{"formula": "orthorhombic Si2N2O(110) with a hexagonal ZnO(10-10) overlayer", "xc": "r2SCAN+rVV10 with HSE06 band edges", "Ev(ZnO) - Ev(Si2N2O) [eV]": 0.434, "Ec(ZnO) - Ec(Si2N2O) [eV]": -3.70}
{"formula": "Cmcm InI(010) on Pca21 HfO2(110)", "xc": "r2SCAN+rVV10 with HSE06 band edges", "Ev(InI) - Ev(HfO2) [eV]": 3.04, "Ec(InI) - Ec(HfO2) [eV]": -1.58}